Calculated properties

Q: What does r²SCAN give for Cd3HgSSeTe2 (space group Amm2)?
A: The ρ is 6.029 g cm⁻³, the mean nearest-neighbour (NN) spacing is 2.662 angstrom, the lattice parameter a is 4.467 angstrom, the unit cell dimension b is 8.928 angstrom, the lattice parameter c is 12.49 angstrom and the average distance d_avg from Hg to the 4 nearest atoms is 2.733 angstrom.

Task: estimate the GGA-PBEsol result for CaNi4S2O6 (space group P-3m1) (remark: doubtful).
Answer: ρ 4.575 g cm⁻³ and average distance d_avg from S to the 3 nearest atoms 2.236 angstrom

Task: estimate the r²SCAN result for Y3PtAl3Si2 (space group P-62m).
Answer: ρ 5.715 g cm⁻³, mean nearest-neighbour (NN) spacing 2.746 angstrom, lattice parameter a 6.887 angstrom, lattice parameter c 4.236 angstrom and average nearest-neighbor distance at the 9-coordinate Pt site 2.739 angstrom

Q: What does r²SCAN give for HfZrCSe (space group P-6m2)?
A: The ρ is 9.254 g cm⁻³, the mean nearest-neighbour (NN) spacing is 2.431 angstrom, the lattice parameter a is 3.458 angstrom, the lattice parameter c is 12.50 angstrom and the average nearest-neighbor distance at the 6-coordinate Se site is 2.782 angstrom.

Q: What does r2SCAN+D3(BJ) give for V2SSe2Te (space group P3m1)?
A: The ρ is 5.477 g cm⁻³, the mean nearest-neighbour (NN) spacing is 2.484 angstrom, the lattice parameter a is 3.425 angstrom, the lattice parameter c is 12.52 angstrom and the average nearest-neighbor distance at the 6-coordinate V site is 2.520 angstrom.

Task: estimate the r²SCAN result for BaGa2Te4 (space group P4/nbm).
Answer: ρ 5.213 g cm⁻³, mean nearest-neighbour (NN) spacing 2.783 angstrom, lattice parameter a 8.603 angstrom, lattice parameter c 6.776 angstrom and average nearest-neighbor distance at the 4-coordinate Ga site 2.644 angstrom

Q: What does r2SCAN+rVV10 give for Ge3InGaTe6 (space group R3m)?
A: The ρ is 6.311 g cm⁻³, the mean nearest-neighbour (NN) spacing is 2.823 angstrom, the lattice parameter a is 4.129 angstrom, the lattice parameter c is 62.46 angstrom and the average nearest-neighbor distance at the 6-coordinate In site is 2.972 angstrom.

Task: estimate the r²SCAN result for zinc telluride (space group F-43m) (+1.2% [001] uniaxial strain).
Answer: ρ 5.593 g cm⁻³, mean nearest-neighbour (NN) spacing 2.650 angstrom, shortest Te–neighbor distance in the first coordination shell 2.650 angstrom, first-shell Te bond distance (max.) 2.650 angstrom and mean lateral strain ε_lat -0.419 %
As measured, unstrained ZnTe (zincblende, F-43m) has a density of 5.6 g/cm³ (300 K).

Q: What does r²SCAN give for ScIn5N6 (space group P-4m2)?
A: The ρ is 6.292 g cm⁻³, the mean nearest-neighbour (NN) spacing is 2.152 angstrom, the lattice parameter a is 3.532 angstrom, the lattice parameter c is 14.88 angstrom and the average nearest-neighbor distance at the 4-coordinate In site is 2.168 angstrom.

Task: estimate the r²SCAN result for Ti3W (space group Pm-3n).
Answer: ρ 8.201 g cm⁻³, mean nearest-neighbour (NN) spacing 2.625 angstrom, lattice parameter a 5.099 angstrom and average nearest-neighbor distance at the 14-coordinate Ti site 2.963 angstrom

Q: What does r²SCAN give for VAlB (space group Cmcm)?
A: The ρ is 4.541 g cm⁻³, the mean nearest-neighbour (NN) spacing is 2.091 angstrom, the lattice parameter a is 3.074 angstrom, the unit cell dimension b is 14.11 angstrom, the lattice parameter c is 2.993 angstrom and the average nearest-neighbor distance at the 6-coordinate V site is 2.259 angstrom.

Task: estimate the GGA-PBEsol result for ScAlIr2 (space group P4/mmm).
Answer: ρ 12.86 g cm⁻³, mean nearest-neighbour (NN) spacing 2.676 angstrom, average distance d_avg from Sc to the 8 nearest atoms 2.676 angstrom and average distance d_avg from Al to the 8 nearest atoms 2.676 angstrom

Q: What does r²SCAN give for Ir3Ni2 (space group C2/m)?
A: The ρ is 18.01 g cm⁻³, the mean nearest-neighbour (NN) spacing is 2.582 angstrom, the lattice parameter a is 8.195 angstrom, the unit cell dimension b is 3.710 angstrom, the lattice parameter c is 5.832 angstrom and the cell angle beta (conventional cell) is 133.8 degrees.

Task: estimate the r²SCAN result for Cs3Rb2AuSb2 (space group R-3m).
Answer: ρ 4.832 g cm⁻³, mean nearest-neighbour (NN) spacing 3.371 angstrom, lattice parameter a 6.356 angstrom, lattice parameter c 29.76 angstrom and average nearest-neighbor distance at the 2-coordinate Au site 2.670 angstrom

Q: What does r²SCAN give for Li3Zr3Pd2PtGa3 (space group Imm2)?
A: The ρ is 8.057 g cm⁻³, the mean nearest-neighbour (NN) spacing is 2.722 angstrom, the lattice parameter a is 4.457 angstrom, the unit cell dimension b is 13.37 angstrom, the lattice parameter c is 6.304 angstrom and the average distance d_avg from Pt to the 8 nearest atoms is 2.736 angstrom.

Task: estimate the r²SCAN result for HfZnIn (space group P63/mmc).
Answer: ρ 10.47 g cm⁻³, mean nearest-neighbour (NN) spacing 2.773 angstrom, lattice parameter a 4.548 angstrom, lattice parameter c 6.353 angstrom and average nearest-neighbor distance at the 11-coordinate Zn site 2.967 angstrom

Q: What does r²SCAN give for BaAg2Ga3 (space group P6/mmm)?
A: The ρ is 7.254 g cm⁻³, the mean nearest-neighbour (NN) spacing is 2.876 angstrom, the lattice parameter a is 5.768 angstrom, the lattice parameter c is 4.467 angstrom and the average nearest-neighbor distance at the 8-coordinate Ga site is 2.835 angstrom.

Task: estimate the r²SCAN result for LuSbO4 (space group I4_1/a).
Answer: ρ 8.256 g cm⁻³, mean nearest-neighbour (NN) spacing 1.962 angstrom, lattice parameter a 5.149 angstrom, lattice parameter c 10.95 angstrom and average nearest-neighbor distance at the 4-coordinate Sb site 1.900 angstrom

Task: estimate the r²SCAN result for CsRb2NbSe3Te (space group Cm).
Answer: ρ 3.938 g cm⁻³, mean nearest-neighbour (NN) spacing 2.833 angstrom, lattice parameter a 9.063 angstrom, unit cell dimension b 10.84 angstrom, lattice parameter c 7.728 angstrom and cell angle beta (conventional cell) 122.3 degrees

Q: What does r²SCAN give for Mg2SeTe (space group P-4m2)?
A: The ρ is 3.560 g cm⁻³, the mean nearest-neighbour (NN) spacing is 2.647 angstrom, the lattice parameter a is 4.389 angstrom, the lattice parameter c is 6.178 angstrom and the average nearest-neighbor distance at the 4-coordinate Mg site is 2.686 angstrom.

Task: estimate the r²SCAN result for LiCo2P2 (space group I4/mmm).
Answer: ρ 5.072 g cm⁻³, mean nearest-neighbour (NN) spacing 2.303 angstrom, lattice parameter a 3.641 angstrom, lattice parameter c 9.225 angstrom and average nearest-neighbor distance at the 16-coordinate Li site 2.871 angstrom

Q: What does r²SCAN give for Cu2Au2Ag (space group C2/c)?
A: The ρ is 13.77 g cm⁻³, the mean nearest-neighbour (NN) spacing is 2.677 angstrom, the lattice parameter a is 4.904 angstrom, the unit cell dimension b is 13.69 angstrom, the lattice parameter c is 4.877 angstrom and the cell angle beta (conventional cell) is 112.1 degrees.

Q: What does r2SCAN+rVV10 give for Pb4Br4ICl3 (space group Cm)?
A: The ρ is 5.695 g cm⁻³, the mean nearest-neighbour (NN) spacing is 2.968 angstrom, the lattice parameter a is 12.60 angstrom, the unit cell dimension b is 9.022 angstrom, the lattice parameter c is 7.712 angstrom and the cell angle beta (conventional cell) is 113.2 degrees.

Task: estimate the r²SCAN result for ZrSi7 (space group Fm-3m).
Answer: ρ 3.985 g cm⁻³, mean nearest-neighbour (NN) spacing 2.768 angstrom, lattice parameter a 7.828 angstrom and average nearest-neighbor distance at the 12-coordinate Si site 2.768 angstrom

Task: estimate the r²SCAN result for Nb3TiCN3 (space group P4mm).
Answer: ρ 7.459 g cm⁻³, mean nearest-neighbour (NN) spacing 2.162 angstrom, lattice parameter a 3.105 angstrom, lattice parameter c 8.791 angstrom and average nearest-neighbor distance at the 6-coordinate Nb site 2.202 angstrom

Task: estimate the r²SCAN result for MgZr2O5 (space group Cmcm).
Answer: ρ 4.416 g cm⁻³, mean nearest-neighbour (NN) spacing 2.027 angstrom, lattice parameter a 3.975 angstrom, unit cell dimension b 10.38 angstrom, lattice parameter c 10.46 angstrom and average nearest-neighbor distance at the 6-coordinate Zr site 2.108 angstrom

Q: What does r²SCAN give for Ra2SrBr6 (space group P-62m)?
A: The ρ is 5.492 g cm⁻³, the mean nearest-neighbour (NN) spacing is 3.326 angstrom, the lattice parameter a is 8.663 angstrom, the lattice parameter c is 4.741 angstrom and the average nearest-neighbor distance at the 9-coordinate Ra site is 3.473 angstrom.

Task: estimate the HSE result for Cu2CdSiTe3S (space group Cm).
Answer: ρ 5.484 g cm⁻³, mean nearest-neighbour (NN) spacing 2.401 angstrom, lattice parameter a 8.435 angstrom, unit cell dimension b 8.523 angstrom, lattice parameter c 7.053 angstrom and cell angle beta (conventional cell) 125.4 degrees

Q: What does HSE give for In4Se5S (space group Pm)?
A: The ρ is 5.302 g cm⁻³, the mean nearest-neighbour (NN) spacing is 2.606 angstrom, the lattice parameter a is 6.829 angstrom, the unit cell dimension b is 3.989 angstrom, the lattice parameter c is 10.42 angstrom and the cell angle beta (conventional cell) is 102.2 degrees.

Q: What does r²SCAN give for PbPtO4 (space group Cmmm)?
A: The ρ is 10.25 g cm⁻³, the mean nearest-neighbour (NN) spacing is 2.032 angstrom, the lattice parameter a is 6.723 angstrom, the unit cell dimension b is 6.824 angstrom, the lattice parameter c is 3.293 angstrom and the average nearest-neighbor distance at the 6-coordinate Pb site is 2.166 angstrom.

Q: What does r²SCAN give for AuAl3P4 (space group P3m1)?
A: The ρ is 4.033 g cm⁻³, the mean nearest-neighbour (NN) spacing is 2.365 angstrom, the lattice parameter a is 3.833 angstrom, the lattice parameter c is 13.00 angstrom and the average nearest-neighbor distance at the 4-coordinate Au site is 2.426 angstrom.

Task: estimate the r²SCAN result for NaAgLiRhH6 (space group P3m1).
Answer: ρ 3.510 g cm⁻³, mean nearest-neighbour (NN) spacing 1.795 angstrom, lattice parameter a 5.160 angstrom, lattice parameter c 5.062 angstrom, average distance d_avg from Na to the 9 nearest atoms 2.530 angstrom and average distance d_avg from Ag to the 9 nearest atoms 2.494 angstrom